compound & case & theory & remark & per-molecule reaction energy ΔE$_r$ (from the uncoated surface and gaseous reactant, ΔE$_r$ < 0 favorable) [eV] & areal reaction energy ΔE/A (uncoated surface and gas as reference, ΔE < 0 favorable) [eV/nm²] \\
\hline
Ge(111), with one H on each top Ge atom & ordered monolayer of the alkene C12H7F17 (Ge-H* + R-CH=CH2 → Ge-CH2CH2R*, R = 1H,1H,2H,2H-perfluorodecyl), 3.61 molecules per nm², 2 per cell & rev-vdW-DF2 & not checked against measurements & -1.91 & -6.9 \\